DFT results

Rh(PF3)4 + NH3 abstraction channel of the gas-phase RhH(PF3)4 + NH2 reaction | PW6B95-D3(BJ)//ωB97X-D3(BJ) (remark: the same calculation in ωB97M-V missed its lab check on transition metals' reaction enthalpies) | reaction enthalpy at 298 K: -135.2 kJ/mol
the gas-phase ligand exchange SiF2(CH3)2 + Al(CH3)3 → SiF(CH3)3 + Al(CH3)2F | r2SCAN-D4//ωB97X-D3(BJ) (remark: not checked against measurements) | reaction enthalpy at 298 K: -41.1 kJ/mol